Crystal, Space group, Functional, Remark, Result, lab value
trigonal cesium aluminum molybdate (CsAlMo2O8), P-3m1, DFT-r2SCAN, has imaginary modes, electronic contribution to the dielectric constant 2.81; refractive index (RI) 1.68; birefringence 0.034; electronic zero-frequency reflectivity R(0) 0.064; electronic polarizability volume 19.5 Å³ per formula unit; highest polar LO phonon frequency 1007 1/cm, -
monoclinic lanthanum orthoantimonate (LaSbO4), P2_1/c, DFT-HSE06, -, electronic contribution to the dielectric constant 3.57; refractive index (RI) 1.89; birefringence 0.062; electronic zero-frequency reflectivity R(0) 0.095; electronic polarizability volume 9.79 Å³ per formula unit, -
aragonite-type lead carbonate, -, DFT-r2SCAN, -, electronic contribution to the dielectric constant 3.84; ionic contribution to the dielectric constant 22.9; refractive index (RI) 1.96; birefringence 0.269; electronic zero-frequency reflectivity R(0) 0.105; electronic polarizability volume 7.83 Å³ per formula unit, "refractive index 2.08 (cerussite, at 589 nm, single value), size of the birefringence 0.274 (cerussite, single crystal, at 589 nm)"
ScPSe2S2, P-1, DFT-HSE06, -, electronic contribution to the dielectric constant 5.73; refractive index (RI) 2.39; birefringence 0.476; electronic zero-frequency reflectivity R(0) 0.169; electronic polarizability volume 21.0 Å³ per formula unit, -
SrIrF6, Fm-3m, r²SCAN and HSE06, has imaginary modes, electronic contribution to the dielectric constant 1.98; ionic contribution to the dielectric constant 1.90; refractive index (RI) 1.41; birefringence 0.000; electronic zero-frequency reflectivity R(0) 0.029; electronic polarizability volume 9.63 Å³ per formula unit, -
BaPt(PO4)2, C2/m, DFT-HSE06, -, electronic contribution to the dielectric constant 3.32; refractive index (RI) 1.82; birefringence 0.087; electronic zero-frequency reflectivity R(0) 0.085; electronic polarizability volume 16.9 Å³ per formula unit, -
cubic ZnCoFe4O8, F-43m, DFT-HSE06, -, electronic contribution to the dielectric constant 4.90; refractive index (RI) 2.21; birefringence 0.000; electronic zero-frequency reflectivity R(0) 0.143; electronic polarizability volume 20.4 Å³ per formula unit, -
rhombohedral Bi2NiAlO6, R3, DFT-HSE06, -, electronic contribution to the dielectric constant 7.45; refractive index (RI) 2.73; birefringence 0.384; electronic zero-frequency reflectivity R(0) 0.215; electronic polarizability volume 19.2 Å³ per formula unit, -
cubic (NH4)2NaAlF6, Fm-3m, DFT-HSE06, -, electronic contribution to the dielectric constant 1.98; refractive index (RI) 1.41; birefringence 0.000; electronic zero-frequency reflectivity R(0) 0.029; electronic polarizability volume 8.60 Å³ per formula unit, -
antifluorite rubidium oxide, -, r²SCAN and r²SCAN+rVV10, -, electronic contribution to the dielectric constant 3.25; ionic contribution to the dielectric constant 5.59; refractive index (RI) 1.80; birefringence 0.000; electronic zero-frequency reflectivity R(0) 0.082; electronic polarizability volume 7.66 Å³ per formula unit, -
orthorhombic Ba4BiInO8, Cmmm, DFT-HSE06, -, electronic contribution to the dielectric constant 4.11; refractive index (RI) 2.03; birefringence 0.029; electronic zero-frequency reflectivity R(0) 0.115; electronic polarizability volume 29.4 Å³ per formula unit, -
thoreaulite (SnTa2O6), -, DFT-HSE06, -, electronic contribution to the dielectric constant 5.21; refractive index (RI) 2.28; birefringence 0.167; electronic zero-frequency reflectivity R(0) 0.153; electronic polarizability volume 16.3 Å³ per formula unit, "refractive index 2.418 (at 589 nm, middle principal value)"
triclinic MgTi8O16, P1, DFT-HSE06, -, electronic contribution to the dielectric constant 5.60; refractive index (RI) 2.37; birefringence 0.181; electronic zero-frequency reflectivity R(0) 0.165; electronic polarizability volume 39.8 Å³ per formula unit, -
triclinic Sr2FeN2, P-1, DFT-HSE06, -, electronic contribution to the dielectric constant 5.93; refractive index (RI) 2.43; birefringence 0.152; electronic zero-frequency reflectivity R(0) 0.174; electronic polarizability volume 13.7 Å³ per formula unit, -
monoclinic Ca2LaSbO6, Pc, DFT-r2SCAN, -, electronic contribution to the dielectric constant 3.80; ionic contribution to the dielectric constant 14.4; refractive index (RI) 1.95; birefringence 0.028; electronic zero-frequency reflectivity R(0) 0.104; electronic polarizability volume 15.7 Å³ per formula unit, -
trigonal ZrSn2O6, P-31m, DFT-HSE06, -, electronic contribution to the dielectric constant 4.10; refractive index (RI) 2.02; birefringence 0.062; electronic zero-frequency reflectivity R(0) 0.115; electronic polarizability volume 13.3 Å³ per formula unit, -
Cu2O3, Fdd2, DFT-HSE06, -, electronic contribution to the dielectric constant 8.85; refractive index (RI) 2.97; birefringence 0.719; electronic zero-frequency reflectivity R(0) 0.247; electronic polarizability volume 8.46 Å³ per formula unit, -
rhombohedral Ag3Sc3ZrS8, R-3m, DFT-HSE06, -, electronic contribution to the dielectric constant 6.91; refractive index (RI) 2.63; birefringence 0.200; electronic zero-frequency reflectivity R(0) 0.201; electronic polarizability volume 48.9 Å³ per formula unit, -
NiGeTaO6, P42nm, r²SCAN+U and HSE06, -, electronic contribution to the dielectric constant 5.75; ionic contribution to the dielectric constant 12.4; refractive index (RI) 2.40; birefringence 0.230; electronic zero-frequency reflectivity R(0) 0.169; electronic polarizability volume 13.5 Å³ per formula unit, -
monoclinic CuZn3O(PO4)2, C2/m, DFT-HSE06, -, electronic contribution to the dielectric constant 3.15; refractive index (RI) 1.77; birefringence 0.042; electronic zero-frequency reflectivity R(0) 0.078; electronic polarizability volume 16.5 Å³ per formula unit, -
monoclinic CoMn2O6, C2/m, DFT-HSE06, -, electronic contribution to the dielectric constant 7.01; refractive index (RI) 2.65; birefringence 1.253; electronic zero-frequency reflectivity R(0) 0.204; electronic polarizability volume 14.7 Å³ per formula unit, -
tetragonal Al2WO6, P4_2/mnm, DFT-HSE06, -, electronic contribution to the dielectric constant 4.24; refractive index (RI) 2.06; birefringence 0.104; electronic zero-frequency reflectivity R(0) 0.120; electronic polarizability volume 10.7 Å³ per formula unit, -
rhombohedral Ga4B6O15, R3, DFT-r2SCAN, -, electronic contribution to the dielectric constant 2.78; ionic contribution to the dielectric constant 3.47; refractive index (RI) 1.67; birefringence 0.062; electronic zero-frequency reflectivity R(0) 0.062; electronic polarizability volume 23.7 Å³ per formula unit, -
orthorhombic AsPO4, Pnma, DFT-HSE06, -, electronic contribution to the dielectric constant 3.14; refractive index (RI) 1.77; birefringence 0.104; electronic zero-frequency reflectivity R(0) 0.077; electronic polarizability volume 7.38 Å³ per formula unit, -